## Rh5SnGe (P4/mmm)
r²SCAN results
computed band gap: 0.00 eV

## Ca1 F8 Li1 U1 (I-4, No. 82)
r2SCAN+U results
quadrupole coupling size (Ca): 0.380 MHz
highest NQR line (Ca): 0.081 MHz

## Ca3 Rh4 Sn4 (I-43m, No. 217)
r²SCAN results
field gradient Vzz (Sn): -20.2 ×10²¹ V/m²
field gradient's asymmetry (Sn): 0.00

## rhombohedral Sb2Se3 (R-3m, No. 166)
r2SCAN+rVV10 results
mean Bader basin volume (Sb): 22.5 Å³
mean Bader basin volume (Se): 30.3 Å³

## Al5 V2 Zr1 (I4/mmm, No. 139)
r²SCAN results
colour CIELAB (L*): 78
colour CIELAB (a*): 0.00
colour CIELAB (b*): 2
colour CIELAB (C*): 2

## Al2 Ba3 O8 Th1 (P-3m1, No. 164)
r²SCAN results
volume: 16.7 Å³ per atom

## CaPtSi (P21/c)
r²SCAN results
field gradient Vzz (Ca): -1.30 ×10²¹ V/m²
field gradient's asymmetry (Ca): 0.44
quadrupole coupling size (Ca): 1.28 MHz
highest NQR line (Ca): 0.269 MHz
field gradient Vzz (Si): -3.21 ×10²¹ V/m²
field gradient's asymmetry (Si): 0.74

## Ge1 Hf3 Ru3 Si2 (P-62m, No. 189)
HSE06 results
computed band gap: 0.00 eV

## Ba1 In1 Sr2 (P4mm, No. 99)
r²SCAN results
remark: metallic, and in good metals electrons carry most of the heat
bulk over shear modulus: 1.41
longitudinal sound speed: 2.89 km/s
transverse sound speed: 1.74 km/s
mean sound speed: 1.93 km/s
Debye temperature: 158 K
minimum lattice thermal conductivity: 0.27 W/(m K)

## Hf2 Ni1 S4 (C2/m, No. 12)
r²SCAN results
nearest neighbours (Ni–S): 2.38 Å
nearest neighbours (Hf–S): 2.52 Å

## Ba2 Hf1 S2 Se2 (I4/mmm, No. 139)
r2SCAN+rVV10 results
electron mass (in the ab plane): 0.19 m_e

## Ag2 Br8 Ta1 (P2/m, No. 10)
r2SCAN+rVV10 results
nearest neighbours (Ta–Br): 2.49 Å
nearest neighbours (Ag–Br): 2.60 Å

## Cs2 F7 Hg2 Rb1 (I4/mmm, No. 139)
r²SCAN results
quadrupole coupling size (Rb): 2.49 MHz
highest NQR line (Rb): 1.25 MHz

## CoZn8 (I4/mmm)
r²SCAN results
resistivity times mean free path along worst axis: 17.8 ×10⁻¹⁶ Ω m²

## Ni2Rh6Pt (C2/m)
r²SCAN results
formation energy: 0.01 eV per atom

## Mn1 S2 Sc2 Se2 (Cm, No. 8)
r²SCAN results
elastic constant (C44): 41.5 GPa
elastic constant (C55): 40.4 GPa
elastic constant (C66): 22.5 GPa
elastic constant (C15): 0.1 GPa
elastic constant (C25): 1.2 GPa
elastic constant (C35): -0.9 GPa

## Cs1 Np1 Se3 Sn1 (P2_1/m, No. 11)
r2SCAN+rVV10 results
sizes of spin moments (with spin-orbit coupling, Np): 3.58 μB
net spin moment (with spin-orbit coupling): 3.88 μB per formula unit

## Cu9 La1 Zn3 (C2/m, No. 12)
r²SCAN results
resistivity times mean free path along worst axis: 17.3 ×10⁻¹⁶ Ω m²

## ZrRu5Ga4 (P4/mmm)
r²SCAN results
interband ε2 (0.5 eV): 58
interband ε2 (0.75 eV): 25
interband ε2 (1 eV): 12
interband ε2 (1.25 eV): 8.7
interband ε2 (1.5 eV): 8.1
interband ε2 (2 eV): 14

## C7H4O3S (P2_1/c, No. 14)
r2SCAN+rVV10 results
field gradient Vzz (S): -18.6 ×10²¹ V/m²
field gradient's asymmetry (S): 0.98
quadrupole coupling size (S): 31.2 MHz
highest NQR line (S): 17.9 MHz

## Hf1 N1 Ti2 Zn1 (P4/mmm, No. 123)
r²SCAN results
volume: 14.7 Å³ per atom

## Ba2 Cu1 Ga3 Pt4 (P-4m2, No. 115)
r²SCAN results
nearest neighbours (Pt–Ga): 2.55 Å
nearest neighbours (Pt–Cu): 2.60 Å
nearest neighbours (Ba–Pt): 3.39 Å

## Cu1 Pd1 Sb2 Sr2 (P-6m2, No. 187)
r2SCAN+rVV10 results
permittivity at 633 nm (ε1): 8.1
permittivity at 633 nm (ε2): 12

## Hf1 Mg1 Rh1 Zn1 (F-43m, No. 216)
r²SCAN results
interband ε2 (0.5 eV): 38
interband ε2 (0.75 eV): 40
interband ε2 (1 eV): 36
interband ε2 (1.25 eV): 23
interband ε2 (1.5 eV): 14
interband ε2 (2 eV): 6.8

## Sr2MnIrO6 (I4/m)
r2SCAN+U results
shear modulus: 65.9 GPa
Young's modulus: 172 GPa
Poisson ratio: 0.31
density: 7.08 g/cm³
hydrostatic bulk modulus: 150 GPa
universal anisotropy index: 0.20

## Mg2As2O7·2H2O (P2_1/c, No. 14)
r²SCAN results
elastic constant (C46): -5.2 GPa

## Pm1 S6 Tl3 Y2 (C2/m, No. 12)
r2SCAN+rVV10 results
field gradient Vzz (Y): 1.45 ×10²¹ V/m²
field gradient's asymmetry (Y): 0.13

## Cl6 Ga2 Hg1 In2 (P-1, No. 2)
r2SCAN+rVV10 results
computed least direct gap: 2.71 eV
computed band gap with spin-orbit coupling: 2.40 eV

## C2H8N10O2 (P2_1/c, No. 14)
r2SCAN + SOC results
valence spin splitting: 0.00 meV
valence spin splitting coefficient α: 0.00 eV Å
conduction spin splitting: 0.00 meV
conduction spin splitting coefficient α: 0.00 eV Å

## Al2 V3 (C2/c, No. 15)
r²SCAN results
nearest neighbours (V–V): 2.54 Å
nearest neighbours (V–Al): 2.59 Å

## palladseite (Pd17Se15)
r²SCAN results
reflectance (450 nm): 42 %
reflectance (550 nm): 46 %
reflectance (633 nm): 46 %
reflectance (650 nm): 46 %

## Cd2 Cs3 K1 Sn2 (Pm, No. 6)
r²SCAN results
mean Bader basin volume (Cs): 44.6 Å³
mean Bader basin volume (K): 28.4 Å³
mean Bader basin volume (Cd): 40.0 Å³
mean Bader basin volume (Sn): 57.6 Å³